Formula & Space group & System & Method & Remark & Total dislocation energy per unit length, core plus elastic, averaged over two inequivalent cores [eV/Å] \\
\hline
aluminum arsenide & F4̄3m & perfect 0° (screw) dislocation, Burgers vector 1/2⟨110⟩, line along ⟨110⟩, lowest core structure found, dipole array with cores 19 Å apart & HSE06 on r2SCAN geometries & not checked against measurements; a split core, whose energy depends on the cell; the lowest core is split in two, so its energy depends on the cell & 0.763 \\